First-principles data

PBEsol run on ordered NaAgTe₀.₅Se₀.₅ (space group P4/nmm), (2,2) superlattice finished: shear modulus (Hill average) = 14.87 GPa, Young's modulus (Hill average) = 39.22 GPa, elastic constant C11 = 67.40 GPa, elastic constant C12 = 13.17 GPa, elastic constant C13 = 26.86 GPa, elastic constant C33 = 55.95 GPa